First-principles data

## α-cristobalite SiO2(101) with 4.9 single silanols per nm², band of the O-H stretch of weakly hydrogen-bonded OH bonded to Si (the lower in wavenumber of 2 such; 4 modes per cell) at the reacting site before the step O-H* + MoOCl4 → O-MoOCl3* + HCl, 1.6 nm² cell
PBEsol results
average bond length for the stretching mode: 0.985 Å